DFT results

KNaMnF4 (Amm2) / DFT-LDA / largest single-site spin moment (m_max): 4.768 μ_B
Zn6SSe3Te2 (P3m1) / GGA-PBE / frequency of the lowest Γ-point optical mode (negative values denote imaginary frequencies): 20.61 1/cm
MnMoGe2 (P21) / WC / magnetization M: 0.61 Bohr magnetons per atom
Ni2Pt2GeSi3 (Pm), under biaxial strain of -0.8% in the (001) plane / PET-OMat-S (machine-learned potential) / V/N: 14.0 A^3/atom